First-principles data

(010)-oriented RuPSe surface (#14), 5.9 Å film
functional: r2SCAN+D3(BJ)-ATM
EA: 4.71 eV

LaH₂Cl, two-dimensional (2D) nanosheet
functional: HSE12s
EA: 3.54 eV

(010)-oriented HgZn₂SSe₂ surface (#8), 4.0 Å film
functional: HISS
EA: 3.41 eV

ZrSnSSe3 (Pm), sheet, 1 layer
functional: DFT (LDA)
remark: doubtful
EA: 5.53 eV

SiSbTe₃ (#148), two-dimensional (2D) nanosheet, 1 layer
functional: r2SCAN+D3(BJ)
EA: 3.77 eV

(100)-oriented Sr₂TeH₂ surface (#139), 8.2 Å film
functional: mBEEF
EA: 1.79 eV

(11-20)-oriented SrHOBr surface (#186), 10.4 Å film
functional: WC
EA: 1.87 eV

NaSO2 (P2/c), (001) surface, 5.8 Å film
functional: DFT (LDA)
EA: 1.80 eV

ZnAs2 (P21/c), (001) surface, 11.7 Å film
functional: DFT (r2SCAN)
EA: 4.89 eV

(010)-oriented YInSe₃ surface (#11), 14.5 Å film
functional: DFT (r2SCAN)
EA: 3.57 eV

Cs2CuBrCl6 (I4/mmm), (100) surface, 15.0 Å film
functional: DFT (PBEsol)
EA: 5.92 eV

ordered Hf₀.₆Ti₀.₄S₂, Se_S center (site 3 of 5) in a sheet, 1 in 20
functional: DFT (r2SCAN)
EA: 5.60 eV

Sb4SeTe5 (P2/m), sheet, 2 layers
functional: r2SCAN+D3(BJ)
EA: 4.32 eV

(010)-oriented KBr₃ surface (#2), 12.3 Å film
functional: DFT (LDA)
EA: 4.92 eV

(110)-oriented La₂STe₂ surface (#36), 8.7 Å film
functional: PBEsol+D3(BJ)
EA: 3.79 eV

(100)-oriented ordered GaAs₀.₈Sb₀.₂ surface (#119), 4.1 Å film
functional: DFT (PBEsol)
EA: 3.87 eV

(11-20)-oriented ordered In₀.₅Al₀.₅P₀.₇₅As₀.₂₅ surface (#156), 6.1 Å film
functional: DFT (r2SCAN)
EA: 4.28 eV

(11-20)-oriented AgGaTe₂ surface (#160), 11.1 Å film
functional: HISS+SOC
EA: 4.41 eV

CdZn4Se4Te (R3m), (11-20) surface, 8.2 Å film
functional: HISS+SOC
EA: 3.49 eV

(100)-oriented IrF₄ surface (#43), 11.7 Å film
functional: DFT (r2SCAN)
EA: 7.10 eV

(010)-oriented Cu₂O₃ surface (#43), 8.9 Å film
functional: HISS
EA: 6.51 eV

(11-20)-oriented KBS₂ surface (#167), 7.8 Å film
functional: hybrid DFT (HSE06)
EA: 0.83 eV

(100)-oriented YSc₄AlN₆ surface (#12), 9.5 Å film
functional: r2SCAN+D3(BJ)
EA: 2.50 eV

(10-10)-oriented MgO surface (#186), 11.3 Å film
functional: hybrid DFT (HSE06)
EA: 2.57 eV
observed: MgO (Fm-3m): electron affinity 1 eV

(100)-oriented ordered Ga₀.₄Al₀.₆P surface (#5), 4.3 Å film
functional: DFT (PBEsol)
EA: 4.63 eV

NiPSe₃ (#148), two-dimensional (2D) nanosheet, 1 layer
functional: r2SCAN+D3(BJ)
remark: not the ground state
EA: 4.69 eV

(110)-oriented SrSiAs₂ surface (#122), 7.5 Å film
functional: hybrid DFT (HSE06)
EA: 2.55 eV

vacancy-ordered double perovskite Rb2ZrCl6 (Fm-3m), (111) surface, 17.5 Å film
functional: DFT (LDA)
EA: 3.53 eV

(10-10)-oriented Na₃LaCl₆ surface (#148), 8.1 Å film
functional: DFT (PBEsol)
EA: 3.04 eV

Pd₂GeO₆, neutral V_O center (next to 3 Pd) in a sheet, 27-atom cell
functional: LAK
remark: doubtful
EA: 6.91 eV

Zr3TiO8 (Cmmm), (100) surface, 10.1 Å film
functional: DFT (r2SCAN)
EA: 4.73 eV

(100)-oriented PbO₂ surface (#62), 4.1 Å film
functional: HSEsol+SOC
EA: 6.92 eV